First-principles data

With rev-vdW-DF2 + harmonic transition-state theory, we obtain for bulkward diffusion of F at RuSi(110) with the CsCl structure (Ru/Si termination) (1.4 F atoms per nm², from the lowest-energy adsorption site to the lowest-energy subsurface site at depth ≤ 2.15 Å) (remark: not checked against measurements; the shallow and deep sites lie at nearly one depth; rough, as the saddle is mainly a motion of other atoms; the saddle leads to a state with a displaced host atom) a log10 of the rate coefficient in 1/s at 200 °C of -42.7, a log10 of the rate coefficient in 1/s at 300 °C of -33.1 and a log10 of the rate coefficient in 1/s at 400 °C of -26.4.

Calculations on F in-diffusion at the Si-terminated (10-11) surface of hexagonal MoSi2 (9.8 F/nm² adlayer (7/cell), weakest-bound atom, subsurface ≤ 2.15 Å deep → 2.15–4.3 Å deep, most stable site of each range, rest on the surface) with BEEF-vdW + harmonic transition-state theory on rescaled rev-vdW-DF2 geometries and vibrations (remark: not checked against measurements; a whole plane shifted sideways, so it may depend on the slab's size) yield a log10 of the rate coefficient in 1/s at 200 °C of 0.9, a log10 of the rate coefficient in 1/s at 300 °C of 3.0 and a log10 of the rate coefficient in 1/s at 400 °C of 4.5.

Calculations on the reaction Si-O + NH3 → Si-NH2 + H-O of one molecule with one Si-O bond in non-crystalline ZrSiO4 (reaction at Si in 4-fold O coordination, cleaving a representative 1.68 Å bond to O that is linked to 2 Si and 1 Zr at 87° and 123° to the cleaved bond) with transition-state theory on r2SCAN+rVV10 (remark: not checked against measurements; a learned potential made the glass; other bonds change too; may be several orders of magnitude too high; the search is unsure in glasses with a metal; the highest of 3 saddles; includes the molecule's move from another atom, where it may react more easily; rough, as the saddle's unstable mode wasn't resolved; a higher saddle may lie on the way; no tunnelling or back reaction) yield a common logarithm of the rate constant in s⁻¹ at T = 25 °C, given a molecule neighboring the bond of -28.8.

Calculations on the reaction Al-O + HF → Al-F + H-O of one molecule with one Al-O bond in non-crystalline MgAl2O4 (at one 1.76 Å bond chosen for a low-energy saddle point, where the Al under attack has 4 O neighbours and the leaving O has 2 Al and 1 Mg, its other bonds lying at 109° and 151° to this one) with transition-state theory on r2SCAN+rVV10 (remark: not checked against measurements; a learned potential made the glass; other bonds change too; may be several orders of magnitude too high; the search is unsure in glasses with a metal; includes the molecule's move from another atom, where it may react more easily; rough, as the saddle's unstable mode wasn't resolved; the attacked bond doesn't fully break; a higher saddle may lie on the way; no tunnelling or back reaction) yield a common logarithm of the rate constant in s⁻¹ at T = 25 °C, given a molecule neighboring the bond of 10.6.

Calculations on the reaction Si-OH + HBr → Si-Br + H2O of one molecule with one Si-OH bond in amorphous Si36O75H6 cell representing SiO2 with one OH per six silicon atoms (local environment of one typical 1.61 Å bond: 4 O around the attacked Si, 1 H and 1 Si on the leaving O, whose remaining bond makes 125° with that bond) with transition-state theory on r2SCAN+rVV10 (remark: not checked against measurements; the glass is a bond-switching model; may be several orders of magnitude too high; rough, as the saddle's unstable mode wasn't resolved; a higher saddle may lie on the way; no tunnelling or back reaction) yield a common logarithm of the rate constant in s⁻¹ at T = 25 °C, given a molecule neighboring the bond of -13.5 and a log10 of the reaction rate per bond in s⁻¹ at 25 °C, in equilibrium with the gas at 1 bar of -15.3.

Calculations on inward diffusion of O at the Pt(111) surface (the most weakly bound atom of an adsorbed layer of 10.6 O atoms/nm² (5 per cell), with the others left on the surface, from its most stable site up to 2.15 Å deep to that 2.15 to 4.3 Å deep) with rev-vdW-DF2 + harmonic transition-state theory (remark: not checked against measurements; the layer reconstructs the surface, and other reconstructions may be lower; the saddle leads to a state with a displaced host atom) yield a log10 of the rate coefficient in 1/s at 200 °C of 4.0, a log10 of the rate coefficient in 1/s at 300 °C of 5.6 and a log10 of the rate coefficient in 1/s at 400 °C of 6.7.

Calculations on the reaction Nb-O + NH3 → Nb-NH2 + H-O of one molecule with one Nb-O bond in non-crystalline Nb2O5 (a single typical 2.01 Å bond between the attacked Nb (bound to 5 O) and the leaving O (bound to 3 Nb, angles to the bond 105° and 124°)) with transition-state theory on r2SCAN+rVV10 (remark: not checked against measurements; a learned potential made the glass; other bonds change too; the search is unsure in glasses with a metal; includes the molecule's move from another atom, where it may react more easily; rough, as the saddle's unstable mode wasn't resolved; no tunnelling or back reaction) yield a common logarithm of the rate constant in s⁻¹ at T = 400 °C, given a molecule neighboring the bond of -0.3 and a common logarithm of the rate constant in s⁻¹ at T = 900 °C, given a molecule neighboring the bond of 5.2.